DFT results

A Ge atom occupying a C lattice site (site 1 of 2) in Y2C3N6 (space group #12) (1 in 9) was studied in hybrid DFT (HSE06), where its substitution energy E_sub equals 3.2 eV.
InZn2Ba4 (space group #166) was studied in hybrid DFT (HSE06) (remark: doubtful: it includes the strain energy of another functional's geometry), where its formation energy equals -0.2 eV atom⁻¹.
Within DFT (r2SCAN), Sn2GeSi3N8 (space group Cc) is found to have a highest Gamma-point phonon wavenumber of the calculated cell of 997.4 cm^-1 and an energy relative to the composition-weighted average of Ge3Si3N8 and Sn3Si3N8 in their Cc forms of -25.58 meV per atom.
Within hybrid DFT (HSE06), Pb7S2Se3Te2 (space group #2) is found to have a calculated widest band gap in the vicinity of the Fermi level of 0.912 eV and a calculated electronic gap between occupied and empty levels of 0.912 eV.
Within optB86b-vdW, the (110) surface of β-PbO2 (space group P42/mnm) (7.1 Å film) is found to have an electron affinity χ of 7.4 eV.
The (10-10) surface of In3AgAu2Ca3 (space group #189) (20.5 Å film) was studied in DFT (r2SCAN), where its specific surface energy equals 0.9 J/m^2.
A Rh atom occupying a Ti lattice site in ramsdellite TiO2 (1 in 8) was studied in TM (remark: doubtful: it includes the strain energy of another functional's geometry), where its substitution energy E_sub equals 7.6 eV.
The (0 1 0) surface of In3AsS3 (space group #8) (10.1 Å film) was studied in DFT (LDA), where its valence band maximum below the vacuum level equals 5.8 eV.
Within DFT (LDA), the (100) surface of ZrSbSe (space group Immm) (5.6 Å film) (remark: doubtful: it includes the strain energy of another functional's geometry) is found to have a specific surface energy of 1.2 J/m^2.
Sn4CdTe5 (space group #87) was studied in optB86b-vdW, where its density of states within about 0.2 eV of the Fermi energy equals 0.129 states/eV per atom.
A sheet of PtS2 was studied in PBEsol+U, where its electron affinity χ equals 4.6 eV.
Within DFT (r2SCAN), the (1 1 0) surface of CaNaP (space group #216) (14.2 Å film) is found to have a specific surface energy of 0.7 J/m^2.